DFT results

## CdTeSe in P213
r2SCAN+rVV10 results
mean atomic volume: 28 Å3/atom